cubic BN (at 3 gigapascals) was studied in MS2, where its me* equals 0.37 mₑ. AlB7N8 (Pmm2, orthorhombic) was studied in r2SCAN+D3(BJ) (remark: doubtful), where its me* equals 0.82 mₑ. Within PBE+D3, H-LaBO3 (P2_1/m, monoclinic) (uniaxial [001] strain of +2%) is found to have a me* of 2.66 mₑ. Pb2HfTiO6 (Fm-3m) (+2% biaxial strain in the (001) plane) was studied in r2SCAN (remark: doubtful), where its me* equals 0.94 mₑ. Within r2SCAN+rVV10, VLaAs2Cl2 (Pm, monoclinic) is found to have a me* of 0.64 mₑ. SiO2 (Fddd) was studied in BLYP, where its me* equals 0.66 mₑ. Experimentally, SiO2 (amorphous) has an electron mass of 0.5 m_e (film, tunnelling effective mass, thermally grown thin oxide, Fowler-Nordheim tunnelling). MgZn4CdTe6 (C2) was studied in PBE+D3, where its me* equals 0.10 mₑ. Within PBEsol, SnGe2SiO8 (Cmm2) is found to have a me* of 0.23 mₑ. Within LDA, GaFeCs2S4 (C2, monoclinic) ((001) biaxial strain, ε = -3%) (remark: doubtful) is found to have a me* of 3.10 mₑ. ordered Ge1.5Si1.5N4 (Pm, monoclinic) ((100) biaxial strain, ε = -0.75%) was studied in PBEsol, where its me* equals 0.38 mₑ. Within PBE, cubic SrTiO3 (Pm-3m) (+3% uniaxial strain along [111], other dimensions held) is found to have a me* of 0.59 mₑ. Experimentally, SrTiO3 (Pm-3m) has an electron mass of 1.3 m_e (density-of-states, degenerate n-type, Schottky barrier tunnelling). GeSi2 (Cm, monoclinic) was studied in GFN1-xTB (tight binding) (remark: doubtful: the gap is so narrow that the bands may be inverted), where its me* equals 0.31 mₑ. Ba4CaSn5O15 (P4/mmm) was studied in r2SCAN, where its me* equals 0.21 mₑ. Within LDA, 1T-SnSSe is found to have a me* of 0.28 mₑ. Within r2SCAN+rVV10, WMoS2Se2 (Cm) (+1.5% biaxial strain in the (100) plane) (remark: doubtful) is found to have a me* of 0.60 mₑ. ordered Sn0.125Si0.875C (P3m1, trigonal) ((0001) biaxial strain, ε = -1.2%) was studied in GFN1-xTB (tight binding), where its me* equals 0.78 mₑ. MoW2O9 (Cmmm, orthorhombic) ((100) biaxial strain, ε = +0.8%) was studied in PBE (remark: doubtful: the gap is so narrow that the bands may be inverted), where its me* equals 0.23 mₑ. Within PBEsol, AuSbSSe (R3m, rhombohedral) (at 1 gigapascals) (remark: doubtful: the gap is so narrow that the bands may be inverted) is found to have a me* of 0.20 mₑ. SnC3O8 (C2, monoclinic) was studied in LDA, where its me* equals 0.72 mₑ. HfSiO4 (Cmmm, orthorhombic) was studied in PW91, where its me* equals 0.52 mₑ. Within PBE, Ti2BiNaO6 (P4mm, tetragonal) (remark: doubtful) is found to have a me* of 1.04 mₑ. ordered In0.5Ga0.5AlO3 (R3, rhombohedral) ((10-10) biaxial strain, ε = -2%) was studied in PBE, where its me* equals 0.29 mₑ. Within PBEsol, Al2InAs2Sb (Imm2, orthorhombic) (uniaxial [001] strain of -1%) is found to have a me* of 0.06 mₑ. Within r2SCAN, cubic WO3 (uniaxial [001] strain of -4.5%) (remark: doubtful) is found to have a me* of 0.26 mₑ. Measurements on unstrained WO3 (P21/c) find an electron mass of 0.9 m_e (298 K, approximate value).